Simulation summary

Calculations on Be4O7PbTi [No. 186] with an optimally tuned hybrid with spin-orbit coupling yield a calculated electronic band gap of 4.69 eV.
Calculations on Be2MgTe3 [No. 36] with r2SCAN+rVV10 yield a calculated electronic band gap of 2.80 eV.
With r2SCAN+rVV10, we obtain for GeInNaSe4 [No. 62] a calculated electronic band gap of 1.69 eV.
With DFT-HSE06, we obtain for CsNaO [No. 166] a calculated electronic band gap of 2.64 eV.